Computed values

Crystal  Symmetry  Case  Method  Remark  ΔE_sub [eV]
AgIn3P2Te2  P-4m2  Sb substituting for In (next to 2 P and 2 Te), 1 in 12  r²SCAN  -  2.06
triclinic Ga8Te4Se3S  P1  I-on-Se substitution (I_Se) (site 2 of 3), 1/6 substitution  HSE06+D3(BJ)  doubtful: it includes the strain energy of another functional's geometry  1.48
tetragonal In2NiTe4  I-4  I-on-Te substitution (I_Te), 1/20 substitution  GGA-PBEsol  -  -0.33
monoclinic Sr2GeO4  P2_1/c  Bi-on-Sr substitution (Bi_Sr) (8-fold site), 1/8 substitution  GGA-PBEsol  -  6.02